DFT results

Calculations on FeS (P63/mmc, #194) with LDA+SOC yield a density of states within about 0.2 eV of the Fermi level of 1.082 states/eV per atom.
With MS-PBEl, we obtain for NbW3Mo (Fmm2, #42) (at a pressure of 6 GPa) a density of states within about 0.2 eV of the Fermi level of 0.431 states/eV per atom.
Calculations on VCu (P4/mmm, #123) with DFT-HSE06 yield a density of states within about 0.2 eV of the Fermi level of 0.623 states/eV per atom and a mean Fermi velocity of 6.288 10⁵ m/s.
With DFT-PBEsol, we obtain for RuPd3Pt2Si3 (Amm2, #38) a density of states within about 0.2 eV of the Fermi level of 0.513 states/eV per atom, a shear modulus (Hill average) of 57.79 GPa, a Young's modulus (Hill average) of 159.2 GPa, a Poisson's ratio (Hill average) of 0.378, a longitudinal speed of sound in a polycrystal of 5.004 km/s and a transverse speed of sound in a polycrystal of 2.220 km/s.